Simulation summary

Task: estimate the r²SCAN result for Tb2Pd2Sn in P4/mbm.
Answer: bare conduction-electron plasma energy Ep 4.21 eV, lowest principal unscreened plasma frequency 3.57 eV, lowest volume plasmon energy Ep 12.70 eV, absorptance averaged over the solar spectrum in the opaque limit 43 %, luminous transmittance of a 10 nm thick film 29 % and hyperbolic window width 0.00 eV

Task: estimate the r²SCAN+rVV10 result for La4IrTeSe2 in #10.
Answer: bare conduction-electron plasma energy Ep 2.34 eV, lowest principal unscreened plasma frequency 1.73 eV, lowest volume plasmon energy Ep 11.28 eV, absorptance averaged over the solar spectrum in the opaque limit 66 %, luminous transmittance of a 10 nm thick film 59 % and hyperbolic window width 0.00 eV

Task: estimate the r²SCAN result for NiAuSb4 in P21/c.
Answer: bare conduction-electron plasma energy Ep 4.14 eV, lowest principal unscreened plasma frequency 4.06 eV, lowest volume plasmon energy Ep 16.10 eV, plasmonic quality factor −ε1/ε2 at 633 nm 0.05, absorptance averaged over the solar spectrum in the opaque limit 36 % and luminous transmittance of a 10 nm thick film 11 %

Task: estimate the r²SCAN result for YRhAl in #62.
Answer: bare conduction-electron plasma energy Ep 3.66 eV, lowest principal unscreened plasma frequency 2.05 eV, lowest volume plasmon energy Ep 14.66 eV, absorptance averaged over the solar spectrum in the opaque limit 40 %, luminous transmittance of a 10 nm thick film 24 % and hyperbolic window width 0.00 eV

Q: What does r²SCAN give for Mg3Ga12Sn in #123?
A: The bare conduction-electron plasma energy Ep is 8.32 eV, the lowest principal unscreened plasma frequency is 7.66 eV, the lowest volume plasmon energy Ep is 13.63 eV, the plasmonic quality factor −ε1/ε2 at 633 nm is 2.4, the absorptance averaged over the solar spectrum in the opaque limit is 10 % and the luminous transmittance of a 10 nm thick film is 10 %.

Q: What does r²SCAN give for Sc2Ag2Al in #65?
A: The bare conduction-electron plasma energy Ep is 3.89 eV, the lowest principal unscreened plasma frequency is 3.03 eV, the lowest volume plasmon energy Ep is 11.53 eV, the plasmonic quality factor −ε1/ε2 at 633 nm is 0.42, the absorptance averaged over the solar spectrum in the opaque limit is 37 % and the luminous transmittance of a 10 nm thick film is 32 %.

Task: estimate the r²SCAN result for LaY5Al6 in #71.
Answer: bare conduction-electron plasma energy Ep 3.43 eV, lowest principal unscreened plasma frequency 3.32 eV, lowest volume plasmon energy Ep 13.31 eV, plasmonic quality factor −ε1/ε2 at 633 nm 0.10, absorptance averaged over the solar spectrum in the opaque limit 41 % and luminous transmittance of a 10 nm thick film 16 %

Task: estimate the r²SCAN result for ScMgGaSn in #47.
Answer: bare conduction-electron plasma energy Ep 5.78 eV, lowest principal unscreened plasma frequency 5.66 eV, lowest volume plasmon energy Ep 14.02 eV, plasmonic quality factor −ε1/ε2 at 633 nm 0.35, absorptance averaged over the solar spectrum in the opaque limit 35 % and luminous transmittance of a 10 nm thick film 19 %

Q: What does r²SCAN give for YCu3Ga2 in #194?
A: The bare conduction-electron plasma energy Ep is 5.42 eV, the lowest principal unscreened plasma frequency is 4.19 eV, the lowest volume plasmon energy Ep is 14.09 eV, the plasmonic quality factor −ε1/ε2 at 633 nm is 0.57, the absorptance averaged over the solar spectrum in the opaque limit is 34 % and the luminous transmittance of a 10 nm thick film is 35 %.

Q: What does r²SCAN give for Ba3Sr2Pt2 in #12?
A: The bare conduction-electron plasma energy Ep is 2.05 eV, the lowest principal unscreened plasma frequency is 1.80 eV, the lowest volume plasmon energy Ep is 7.04 eV, the plasmonic quality factor −ε1/ε2 at 633 nm is 0.54, the absorptance averaged over the solar spectrum in the opaque limit is 47 % and the luminous transmittance of a 10 nm thick film is 52 %.

Task: estimate the r²SCAN result for CuAg8Ga2 in #12.
Answer: bare conduction-electron plasma energy Ep 7.10 eV, lowest principal unscreened plasma frequency 6.82 eV, plasmonic quality factor −ε1/ε2 at 633 nm 1.6, absorptance averaged over the solar spectrum in the opaque limit 19 %, luminous transmittance of a 10 nm thick film 32 % and hyperbolic window width 0.00 eV

Q: What does r²SCAN give for La3Pt3Al8 in #12?
A: The bare conduction-electron plasma energy Ep is 2.78 eV, the lowest principal unscreened plasma frequency is 2.27 eV, the lowest volume plasmon energy Ep is 14.34 eV, the plasmonic quality factor −ε1/ε2 at 633 nm is 0.04, the absorptance averaged over the solar spectrum in the opaque limit is 41 % and the luminous transmittance of a 10 nm thick film is 21 %.